Simulation summary

compound  system  theory  remark  result
step from cyclo[C(CH2)CHCHCHCH]* and O* (initial state) to cyclo[C(CH)CHCHCHCH]* and OH* (final state) on the Rh(111) facet  -  r2SCAN+rVV10//rev-vdW-DF2  not checked against measurements; the slab's lower magnetic state isn't used  ΔE of reaction with adsorbates at infinite separation 0.73 eV
amorphous Al2O3 film surface with an areal OH density of 7.2/nm²  reaction O-H* + Ru(EtCp)2 → O-Ru(EtCp)* + EtCpH (Ru(EtCp)2 = bis(ethylcyclopentadienyl)ruthenium) at a full inhibitor layer of acetylacetone (enol) (bound by Hacac + OH* → C5H7O2* + H2O; 3.6 per nm²), less one molecule per cell,, 1.11 nm² cell  HSE06-D3(BJ)//r2SCAN+rVV10  not checked against measurements; one patch of a glass that a learned potential made; the slab has a lower form  energy change of reaction from isolated reactants to adsorbed products 2.12 eV